DFT results

[SiO(C$_{6}$H$_{5}$O)(OH)$_{2}$]- in aqueous media, tetrahedral, singlet, ligand bound by 1 phenolic O; ligand, in any protonation state: phenolate | B3LYP-D4/C-PCM with no outer waters | bond length from Si to the ligand's phenolic O: 1.691 Å | bond length from Si to oxo: 1.563 Å | bond length from Si to hydroxide: 1.665 Å